| Crystal | System | Method | Remark | Energy required to remove 2 F as free atoms, with the charge staying at +2 [eV] | Total energy gain from adding 2 free F atoms, with the Fermi level at the top of the valence band of amorphous InGaZnO4 [eV] |
|---|---|---|---|---|---|
| O vacancy decorated with 2 F atoms near the amorphous HfO2/amorphous InGaZnO4 interface | 5.7 Å into the a-HfO2 from interface 1 | DFT (r2SCAN) | one site in one model; a lower structure may be missing; includes a wider rearrangement of the stack; not checked against measurements | 6.29 | 6.29 |